Simulation summary

Q: What does LAK ΔSCF on r²SCAN geometries give for an O atom (neighbours Zn at 1.90 Å (which has 4 O), Zn at 1.96 Å (4 O), Zn at 1.98 Å (4 O), Zn at 2.05 Å (5 O); 2.6 Å from the defect) at interstitial H (charge -1; as H on metal; nearest metals Zn at 1.6 Å, Zn at 1.7 Å, Zn at 2.5 Å, Zn at 2.9 Å and Zn at 3.1 Å) in amorphous InGaZnO4 of low density (5.53 g/cm³) (remark: not checked against measurements; a learned potential made the glass; usually not the lowest form at this charge; includes a lasting rearrangement of the glass; without the cell's charged background, about 0.2 eV higher per unit of positive charge)?
A: The core-level O 1s binding-energy shift (relative to its element's mean in the defect-free film) is -0.54 eV.